{"compound": "Y₂SeO₆", "space_group": "I4̄2m, tetragonal", "method": "MACE-MPA-0 (machine-learned potential)", "second-order elastic constant C44 [GPa]": 3.27, "Poisson's ratio (Voigt–Reuss–Hill average)": 0.428}
{"compound": "Al₄BP₅", "space_group": "I4̄m2, tetragonal", "system": "using the Ga₄BP₅ cell parameters", "method": "GFN1-xTB (tight binding)", "second-order elastic constant C44 [GPa]": 46.59, "Poisson's ratio (Voigt–Reuss–Hill average)": 0.256, "longitudinal acoustic velocity (polycrystalline average) [km/s]": 7.336, "shear sound speed (polycrystalline) [km/s]": 4.202, "Debye temperature from elastic constants [K]": 509.3}
{"compound": "scandium bismuth telluride ScBiTe", "space_group": "P4/nmm, tetragonal", "method": "DFT (PBEsol)", "second-order elastic constant C44 [GPa]": 21.05, "Poisson's ratio (Voigt–Reuss–Hill average)": 0.303, "longitudinal acoustic velocity (polycrystalline average) [km/s]": 3.615, "shear sound speed (polycrystalline) [km/s]": 1.922, "Debye temperature from elastic constants [K]": 214.8}
{"compound": "Ir₃PdGeSi₃", "space_group": "R3, rhombohedral", "method": "PET-OMat-S (machine-learned potential)", "second-order elastic constant C44 [GPa]": 44.94, "Poisson's ratio (Voigt–Reuss–Hill average)": 0.378, "longitudinal acoustic velocity (polycrystalline average) [km/s]": 4.706, "shear sound speed (polycrystalline) [km/s]": 2.087, "Debye temperature from elastic constants [K]": 290.2}
{"compound": "InSbSeTe₂", "space_group": "R3m, rhombohedral", "method": "PET-OMAD-S+D3(BJ) (machine-learned potential)", "second-order elastic constant C44 [GPa]": 21.83, "Poisson's ratio (Voigt–Reuss–Hill average)": 0.325}
{"compound": "GaSc4N5", "space_group": "R-3m", "method": "PET-OMat-S (machine-learned potential)", "second-order elastic constant C44 [GPa]": 88.14, "Poisson's ratio (Voigt–Reuss–Hill average)": 0.269, "longitudinal acoustic velocity (polycrystalline average) [km/s]": 8.486, "shear sound speed (polycrystalline) [km/s]": 4.771, "Debye temperature from elastic constants [K]": 706.8}
{"compound": "In4AlP4Sb", "space_group": "R3m", "method": "MACE-MPA-0 (machine-learned potential)", "second-order elastic constant C44 [GPa]": 21.25, "Poisson's ratio (Voigt–Reuss–Hill average)": 0.329, "empirically predicted hardness H_V [GPa]": 3.737, "longitudinal acoustic velocity (polycrystalline average) [km/s]": 4.635, "shear sound speed (polycrystalline) [km/s]": 2.341, "Debye temperature from elastic constants [K]": 260.8}
{"compound": "trinickel silicide (Ni₃Si)", "space_group": "Pm3̄m, cubic", "method": "DFT (PBEsol)", "second-order elastic constant C44 [GPa]": 148.2, "Poisson's ratio (Voigt–Reuss–Hill average)": 0.288, "longitudinal acoustic velocity (polycrystalline average) [km/s]": 6.992, "shear sound speed (polycrystalline) [km/s]": 3.817, "Debye temperature from elastic constants [K]": 581.3}